Computed values

tetragonal K₂MgSiTe₄ in I-4
functional: WC
remark: doubtful: the cell is unstable against strain in DFT
second-order elastic constant C<sub>11</sub>: 46.94 GPa
second-order elastic constant C<sub>12</sub>: 16.84 GPa
second-order elastic constant C<sub>13</sub>: 14.33 GPa
second-order elastic constant C<sub>33</sub>: 17.74 GPa
second-order elastic constant C<sub>44</sub>: 8.53 GPa

KLi2CuO2 in I4/mmm
functional: SevenNet-l3i5 (machine-learned potential)
E<sub>form</sub>: -1.29 eV/atom

Gd<sub>2</sub>BiO<sub>2</sub> in I4/mmm
functional: CHGNet 0.3.0 (machine-learned potential)
remark: without LO-TO splitting
ω<sub>max</sub>(Γ): 434 cm⁻¹

CrAl<sub>3</sub> in I4/mmm
functional: DFT (LDA)
remark: not the ground state
density of states within about 0.2 eV of the Fermi energy: 0.612 states/eV per atom
⟨v<sub>F</sub>⟩: 1.891 10⁵ m/s
spin polarization P close to the Fermi level: 61.82 %
maximum atom-resolved spin moment: 1.110 μB